Q: What does HSE give for a terbium vacancy in AlTbSr₂Se₅ in Cmc2₁ (remark: 4f levels left out)?
A: The (-1/-3) level relative to the valence band maximum is 1.32 eV and the (-1/-3) level's depth below the conduction band minimum is 1.14 eV.